DFT results

CuAu-ordered GaAlAs2 (space group P-4m2), Li on Al's site, an ordered alloy
functional: r2SCAN meta-GGA
unpaired electrons (charge 0): 0.0
unpaired electrons (charge -1): 1
unpaired electrons (charge -2): 0.0
local moment on the Li atom (charge -1, in its PAW sphere): 0.01 μB

zinc telluride (space group No. 216), Sn_Te center
functional: r2SCAN+rVV10
remark: the spin is unsure
unpaired electrons (charge +1): 1
unpaired electrons (charge -1): 1
unpaired electrons (charge -2): 0.0
local moment on the Sn atom (charge +1, in its PAW sphere): 0.26 μB
local moment on the Sn atom (charge -1, in its PAW sphere): 0.23 μB

3C-SiC (space group F-43m), Re on Si's site
functional: r2SCAN meta-GGA
remark: the spin is unsure
unpaired electrons (charge +3): 0.0
unpaired electrons (charge +2): 1
unpaired electrons (charge +1): 2
unpaired electrons (charge 0): 1
local moment on the Re atom (charge +2, in its PAW sphere): 0.78 μB
local moment on the Re atom (charge +1, in its PAW sphere): 1.52 μB

wurtzite beryllium oxide, Bᵢ center
functional: r2SCAN meta-GGA
remark: the spin is unsure; a lower state may be missing
unpaired electrons (charge +1): 0.0
unpaired electrons (charge 0): 1
unpaired electrons (charge -1): 0.0
unpaired electrons (charge -3): 0.0
local moment on the B atom (charge 0, in its PAW sphere): 0.30 μB

zinc-blende indium phosphide, Taᵢ center
functional: r2SCAN+rVV10
remark: the spin is unsure; a lower state may be missing
unpaired electrons (charge +4): 1

periclase (magnesium oxide), Pd_Mg center
functional: r2SCAN meta-GGA
remark: the spin is unsure
unpaired electrons (charge +2): 0.0
unpaired electrons (charge +1): 1
unpaired electrons (charge 0): 2
unpaired electrons (charge -1): 1
unpaired electrons (charge -2): 0.0
local moment on the Pd atom (charge +1, in its PAW sphere): 0.60 μB

sinoite (disilicon dinitride oxide), Taᵢ center
functional: r2SCAN meta-GGA
remark: the spin is unsure; a lower state may be missing
unpaired electrons (charge +4): 1
unpaired electrons (charge +3): 2
unpaired electrons (charge 0): 1
unpaired electrons (charge -1): 0.0
unpaired electrons (charge -2): 1
unpaired electrons (charge -3): 0.0

Pb2ZrTiO6 (space group R3m), interstitial Ru
functional: r2SCAN meta-GGA
remark: the spin is unsure; a lower state may be missing
unpaired electrons (charge +5): 3
unpaired electrons (charge +4): 2
unpaired electrons (charge +2): 0.0
unpaired electrons (charge +1): 1
unpaired electrons (charge 0): 0.0

B-tantalum pentoxide (space group No. 15), Hᵢ center
functional: r2SCAN meta-GGA
remark: a lower state may be missing
unpaired electrons (charge +1): 0.0
unpaired electrons (charge 0): 1
unpaired electrons (charge -1): 0.0

h-boron nitride (space group No. 194), Br_N center
functional: r2SCAN+rVV10
unpaired electrons (charge +2): 0.0
unpaired electrons (charge +1): 1
unpaired electrons (charge 0): 0.0
unpaired electrons (charge -2): 0.0
local moment on the Br atom (charge +1, in its PAW sphere): 0.12 μB

beta-Si3N4 (space group P63/m), Li on Si's site
functional: r2SCAN meta-GGA
remark: the spin is unsure
unpaired electrons (charge +3): 0.0
unpaired electrons (charge 0): 3
unpaired electrons (charge -1): 2
unpaired electrons (charge -2): 1
unpaired electrons (charge -3): 0.0
local moment on the Li atom (charge 0, in its PAW sphere): -0.01 μB

Dy2O3 (space group Ia-3), interstitial N
functional: r2SCAN meta-GGA
remark: the spin is unsure; a lower state may be missing; the guest may have taken a host atom's site
unpaired electrons (charge -3): 0.0

cubic boron arsenide, Znᵢ center
functional: r2SCAN meta-GGA
remark: a lower state may be missing; the spin is unsure
unpaired electrons (charge +2): 0.0
unpaired electrons (charge +1): 1
unpaired electrons (charge 0): 0.0
local moment on the Zn atom (charge +1, in its PAW sphere): 0.14 μB

2H-MoTe2 (space group P63/mmc), Ti on Mo's site
functional: r2SCAN+rVV10
remark: the spin is unsure
unpaired electrons (charge -1): 1
unpaired electrons (charge -2): 0.0
local moment on the Ti atom (charge -1, in its PAW sphere): 0.12 μB

polar orthorhombic hafnium oxide (space group No. 29), Si_O center, on the 4a site with 3 Hf + 1 O neighbours at a mean 2.21 Å
functional: r2SCAN meta-GGA
unpaired electrons (charge +6): 0.0
unpaired electrons (charge +2): 0.0
unpaired electrons (charge +1): 1
unpaired electrons (charge 0): 0.0
unpaired electrons (charge -2): 0.0
local moment on the Si atom (charge +1, in its PAW sphere): 0.11 μB

diamond-cubic Ge (space group Fd-3m), Ir on Ge's site
functional: r2SCAN meta-GGA
remark: the spin is unsure
unpaired electrons (charge +1): 0.0
unpaired electrons (charge 0): 1
unpaired electrons (charge -1): 0.0
local moment on the Ir atom (charge 0, in its PAW sphere): 0.27 μB

GaAl7N8 (space group Cm), Y on Ga's site, an ordered alloy
functional: r2SCAN meta-GGA
unpaired electrons (charge +1): 1
unpaired electrons (charge 0): 0.0

monoclinic ZrO2 (space group P21/c), C on O's site, on the 4e site with 3 Zr + 1 O neighbours at a mean 2.21 Å
functional: r2SCAN meta-GGA
unpaired electrons (charge -1): 1
unpaired electrons (charge -2): 0.0

YAG (YAG), Sn_Al center, on the 16a site with 6 O neighbours at a mean 1.92 Å
functional: r2SCAN meta-GGA
unpaired electrons (charge +1): 0.0
unpaired electrons (charge 0): 1
unpaired electrons (charge -1): 0.0

trigonal yttrium oxyfluoride, Hf_Y center
functional: r2SCAN meta-GGA
remark: the spin is unsure
unpaired electrons (charge +1): 0.0
unpaired electrons (charge 0): 1
unpaired electrons (charge -1): 0.0

tungsten trioxide (space group No. 14), P_O center, on the 4e site with 2 W neighbours at a mean 1.97 Å
functional: r2SCAN meta-GGA
remark: a lower state may be missing
unpaired electrons (charge +3): 0.0
unpaired electrons (charge +2): 1

2H-WS2 (space group P63/mmc), interstitial Mn
functional: r2SCAN+rVV10
remark: a lower state may be missing
unpaired electrons (charge +2): 5
unpaired electrons (charge +1): 4
unpaired electrons (charge 0): 3
local moment on the Mn atom (charge +2, in its PAW sphere): 4.30 μB
local moment on the Mn atom (charge +1, in its PAW sphere): 3.97 μB
local moment on the Mn atom (charge 0, in its PAW sphere): 3.06 μB

bixbyite indium oxide (space group No. 206), Ru_In center, on the 8a site with 6 O neighbours at a mean 2.18 Å
functional: r2SCAN meta-GGA
remark: the spin is unsure
unpaired electrons (charge +2): 3
unpaired electrons (charge +1): 2
local moment on the Ru atom (charge +2, in its PAW sphere): 2.16 μB
local moment on the Ru atom (charge +1, in its PAW sphere): 1.65 μB

cubic Y2O3 (space group Ia-3), Si on Y's site, on the 24d site with 6 O neighbours at a mean 2.28 Å
functional: r2SCAN meta-GGA
unpaired electrons (charge +1): 0.0
unpaired electrons (charge 0): 1